First-principles data

At the PBEsol on HSE06 geometries level, the Cl–F complex (Cl_O–F_O) in monoclinic zirconium oxide (P21/c) (defect charge -1, S = 1/2, O positions (3 × Zr, d_avg = 2.09 Å) and (3 × Zr, d_avg = 2.09 Å), ~C1 point symmetry) (remark: this charge is never the stable one) shows a net spin on all the Cl atoms of 0.01 electrons, a net spin on all the F atoms of 0.00 electrons, a net spin on all the O atoms of 0.30 electrons and a net spin on all the Zr atoms of 0.68 electrons.